r2SCAN predicts that La2PdH4O2 [Cmce] has a heat of formation of -1.71 eV/atom.
HSE06 gives LiLuWO5 [P21/c] a heat of formation of -2.67 eV/atom.
r²SCAN+D4 predicts that (H3O)SiH3F2 [P1] has a heat of formation of -1.07 eV/atom.
r2SCAN gives hexagonal HHoSe [P-6m2, #187] a heat of formation of -1.66 eV/atom.
r²SCAN+rVV10 predicts that cubic NpOs2 [Fm-3m, #225] has a heat of formation of 0.85 eV/atom.
r2SCAN predicts that orthorhombic Mg3Na2Pb2 [Ibam, #72] has a heat of formation of -0.19 eV/atom.
r²SCAN+U+rVV10 predicts that trigonal Cl6Cs2MnNi [P-3m1, #164] has a heat of formation of -1.79 eV/atom.
r2SCAN predicts that Sr2CoGa2O7 [P-421m] has a heat of formation of -2.21 eV/atom.
r²SCAN+U predicts that ytterbium iron garnet (Fe5O12Yb3) has a heat of formation of -2.41 eV/atom.
r2SCAN gives rhombohedral Ba2Cd2Rh9Zn6 [R-3m, #166] a heat of formation of -0.28 eV/atom.
r²SCAN+rVV10 predicts that tetragonal BeMnNi2P [P4/nmm, #129] has a heat of formation of -0.54 eV/atom.
PBE predicts that orthorhombic CsF6LaPb [Cmcm, #63] has a heat of formation of -3.23 eV/atom.
r²SCAN+U predicts that tetragonal BiCrO4 [I41/a, #88] has a heat of formation of -1.64 eV/atom.
r²SCAN+rVV10 predicts that orthorhombic F2O3V2 [Cmmm, #65] has a heat of formation of -2.86 eV/atom.
r2SCAN predicts that cubic Be3Cr [Pm-3m, #221] has a heat of formation of -0.07 eV/atom.
r2SCAN predicts that trigonal potassium scandium pyrophosphate [P312, #149] has a heat of formation of -2.82 eV/atom.
r²SCAN+U gives tetragonal GdO6Ra2W [I4/mmm, #139] a heat of formation of -3.05 eV/atom.
HSE06 predicts that trigonal ordered Rb1.5Na0.5MoO4 [P-3m1, #164] has a heat of formation of -2.10 eV/atom.
PBE gives orthorhombic BrHgLiS [Pmma, #51] a heat of formation of -0.85 eV/atom.
r2SCAN predicts that orthorhombic Cu2NiO3 [Cccm, #66] has a heat of formation of -0.88 eV/atom.
PBE predicts that tetragonal BeFeO4 [I-4, #82] has a heat of formation of -1.37 eV/atom.
r²SCAN+U gives rhombohedral rubidium ferrite [R-3m, #166] a heat of formation of -1.55 eV/atom.
r2SCAN predicts that hexagonal CoNiSn [P63/mmc, #194] has a heat of formation of 0.14 eV/atom.
r2SCAN predicts that Mn5Co7B6 [Pmm2] has a heat of formation of -0.33 eV/atom.
r²SCAN+U gives rhombohedral Co5Li3O8 [R-3m, #166] a heat of formation of -1.55 eV/atom.
r²SCAN+rVV10 gives tetragonal AlS2Tl [I4/mcm, #140] a heat of formation of -1.01 eV/atom.
r²SCAN+U+rVV10 gives triclinic FeI6Nb [P1, #1] a heat of formation of -0.50 eV/atom.
HSEsol predicts that triclinic Br4I2LiNb [P1, #1] has a heat of formation of -0.96 eV/atom.
PBE gives rhombohedral Hf8Mg2Re3Rh7 [R3m, #160] a heat of formation of -0.71 eV/atom.
r²SCAN+rVV10 predicts that triclinic CrKO6V [P-1, #2] has a heat of formation of -2.19 eV/atom.
r2SCAN gives hexagonal CsLiO9W3 [P-6m2, #187] a heat of formation of -2.34 eV/atom.
r2SCAN gives tetragonal Au2CaGe2 [I4/mmm, #139] a heat of formation of -0.46 eV/atom.